First-principles data

aqueous conversion of [V(OH)3(H2O)3] (octahedral, triplet) to [V(OH)3(H2O)2] (trigonal bipyramidal, triplet), balanced by liquid water; ωB97M-V/SMD//B3LYP-D4 with no outer waters (remark: not checked against measurements); standard ΔG at 25 °C -17.1 kJ mol⁻¹
amorphous In-Zn oxide (In:Zn = 1:5), O atom (bonded to 1 In and 3 Zn; 2.52 Å from the defect) at an O vacancy (charge 0; the missing O was bonded to 1 In and 3 Zn; nearest metals Zn at 1.7 Å, Zn at 1.8 Å, Zn at 2.1 Å, In at 2.2 Å and Zn at 2.9 Å); r²SCAN (remark: not checked against measurements; a learned potential made the glass; it may ionize in a larger cell; with the core hole its sign may differ); O 1s binding energy shift without final-state effects, relative to the O average in the defect-free film 0.08 eV; initial-state O 1s core-level shift (CLS) from the same atom's binding energy in the pristine structure 0.38 eV
clean Ru(0001), surface Ru atom (bonded to H and 9 Ru; level with the adsorbate-free surface's top heavy atom) beside reacted GaEt3 (split into C2H5Ga (on Ru) and 2 × C2H5 (on Ru)), coverage 0.99 per nm²; RPBE ΔSCF on r2SCAN+rVV10 geometries (remark: its lab check passed, but had no case like this; other products may be lower); Ru 3d5/2 XPS peak position on a Fermi-referenced binding-energy scale calibrated with one measured line 279.74 eV; ΔBE(Ru 3d5/2) vs. the substrate peak -0.25 eV
single Cu adatom on a pseudomorphic Cu monolayer on Ir(111); PBEsol (remark: the same calculation in r2SCAN+rVV10 missed its lab check on metal adatoms; the added element's arrangement is assumed); energy of adsorption from the free atom (negative for stable adsorption) -3.335 eV
otherwise clean Si(001)-2×1 with one Ga atom in the nearest like top site not bonded to the site, reaction H* + H* → H2(g) (recombinative desorption) at the two atoms of one dimer (Si-H and Si-H), 2.36 nm² cell; HSE06-D3(BJ)//r2SCAN+rVV10 (remark: not checked against measurements); ΔE to the non-interacting products (reaction energy) 2.06 eV; reaction energy to the adsorbed products, before desorption 1.98 eV; product desorption energy 0.09 eV
rutile germanium oxide, F(O), charge +1, atom: O with 3 Ge at 1.86 to 1.95 Å and 1 F at 2.40 Å, 2.4 Å from the defect; PBEsol ΔSCF on r2SCAN geometries (remark: such values missed their lab check); ΔE_B(O 1s) relative to the perfect crystal 0.68 eV
the aqueous cleavage of the Si-Ge bond of Si(GeH3)(OH)2-GeH3 (a cluster model of SiGe) by water, 3 further explicit waters, in pure water, associative path; ωB97M-V/C-PCM//B3LYP-D4 (remark: this method missed its lab check; in ωB97M-V/SMD it lies below a neighboring minimum, so is no barrier from that side); ΔG at 25 °C from the separated reactants to the first transition state (Si–O bond formation with hydrogen transfer) 76.6 kJ mol⁻¹; G_rel of the 3rd TS (H transfer, T = 25 °C, zero at separated reactants) 48.8 kJ mol⁻¹
reaction of H3O⁺(aq) with the SiCN model cluster Si(OH)3-N(CH3)2 that hydrolyzes the Si–N bond, 3 further explicit waters, etchant at 1 mol/L, associative path; ωB97M-V/C-PCM//B3LYP-D4 (remark: this method missed its lab check; ωB97M-V's Si-N barriers are far below those from measured etch rates); effective activation Gibbs energy at 25 °C (maximum rise above the lowest preceding minimum, reactants included) 40.6 kJ mol⁻¹; log10 of the reaction rate per bond in 1/s from the Eyring equation at 25 °C with 1 M etchant 5.7
wurtzite-type GaN with magnesium substituted on 8.33% and zirconium on 8.33% of the cation sites, (0001) film at 0% biaxial strain, one quasi-random Ga40Mg4Zr4N48 cell; r²SCAN (remark: not checked against measurements); cell parameter a 3.239 Å; cell length c 5.204 Å
Langmuir–Hinshelwood step CuCl(ad) + Al(CH3CH(CH2)CH3)3(ad) → Cu(ad) + Al(CH3CH(CH2)CH3)3Cl(ad) on Al-terminated θ-CuAl2(001); optB88-vdW//rev-vdW-DF2 (remark: the same calculation in rev-vdW-DF2 missed its lab check; only an estimate, as no saddle converged; further bonds break past the saddle); E_act vs. separately adsorbed reactants 1.00 eV
the gas-phase dissociation CH2OMe⁻ (rearranged) → CH3OCH⁻ + H, parent molecule: methoxymethyl radical; ωB97M-V//ωB97X-D3(BJ) (remark: not checked against measurements); E_diss at 0 K 5.50 eV
wet-etch step in which HF in water breaks the Sn-O bond of the SnO2 cluster model Sn(OH)3-OSn(OH)3, 3 further explicit waters, etchant at 1 mol/L, a path on which the metal first binds the new group; ωB97M-V/SMD//B3LYP-D4 (remark: this method missed its lab check; the metal has fewer neighbors than in many solids, so may react far more easily than its film; the metal may hold too few waters; ωB97M-V's barriers on metals are below measured ones; forms with a further bridge, which can be much lower, were left out); effective activation Gibbs energy at 25 °C (maximum rise above the lowest preceding minimum, reactants included) 48.9 kJ mol⁻¹; log10 of the reaction rate per bond in 1/s from the Eyring equation at 25 °C with 1 M etchant 4.2
Si-terminated tetragonal MoSi2(112) with one Mo atom 3.1 Å below the surface replaced by As, As relaxes off the site; RPBE on rescaled rev-vdW-DF2 geometries (remark: the same calculation in rev-vdW-DF2 missed its lab check on pure metals); substitution energy of As for Mo (As referenced to gas-phase AsH3 minus 3/2 H2, Mo to solid Mo) 3.66 eV; energy of segregation from the corresponding site 5.0 Å deep to this site (negative if favorable) -0.76 eV
peroxide defect formed by hole self-trapping (charge state +2) in a-In2O3, on atoms within a few Å of an O site at the top of the valence band, originally bonded to In at 2.06 Å, In at 2.12 Å, In at 2.35 Å; DD-PBE0 (remark: a learned potential made the glass; not checked against measurements, and a related check on crystals missed; a single hole may be bound too weakly; one site in one model); correlation energy U including structural relaxation -0.98 eV
gas-phase dissociative electron attachment e⁻ + Si(SiMe3)Cl3 → SiCl3 + SiMe3⁻; ωB97M-V//ωB97X-D3(BJ) (remark: not checked against measurements); reaction threshold energy from thermochemistry at 0 K 2.74 eV
reaction Pt(cyclo[CCHCHCHCH])(CH3)3* → Pt(CH3)3* + cyclo[CCHCHCHCH]* on Si-terminated PtSi(011) (axes b < a < c); rev-vdW-DF2 (remark: this method puts whole depositions too far uphill); Δ_rE for separately adsorbed species -0.49 eV